DFT results

* alpha-aluminium oxide, Mo interstitial, charge 0, atom: Al with 6 O at 1.82 to 2.04 Å, 4.7 Å from the defect: DFT-r2SCAN Al Bader charge q (ground state) 2.50 e, Δq_Bader(Al) relative to the pristine bulk -0.01 e